Calculated properties

PBEsol on r2SCAN+rVV10 geometries gives perovskite BaZrO3 with 1 Y for Zr and 1 Ta for Zr in 8 formula units (lowest arrangement found, stress-free, space group P4/m, pseudocubic axes a ≤ b ≤ c) (remark: not checked against measurements) a mean Born effective charge Z*$_{aa}$ of Ta of 7.25 e, an average Born dynamical charge of Ta along b of 7.25 e, a ⟨Z*$_{cc}$⟩ of Ta of 6.73 e, a mean Born effective charge Z*$_{aa}$ of Y of 4.62 e, an average Born dynamical charge of Y along b of 4.62 e and a ⟨Z*$_{cc}$⟩ of Y of 4.55 e.
PBEsol on r2SCAN+rVV10 geometries gives the 8-formula-unit perovskite SrHfO$_{3}$ cell containing 1 In and 1 Ta in place of Hf atoms (zero-stress geometry in P$\bar{1}$, lowest-energy atomic arrangement found, axes chosen so that a$_{pc}$ ≤ b$_{pc}$ ≤ c$_{pc}$) (remark: not checked against measurements) a mean Born effective charge Z*$_{aa}$ of Ta of 7.01 e, an average Born dynamical charge of Ta along b of 7.04 e, a ⟨Z*$_{cc}$⟩ of Ta of 6.43 e, a mean Born effective charge Z*$_{aa}$ of In of 3.65 e, an average Born dynamical charge of In along b of 3.62 e and a ⟨Z*$_{cc}$⟩ of In of 3.97 e.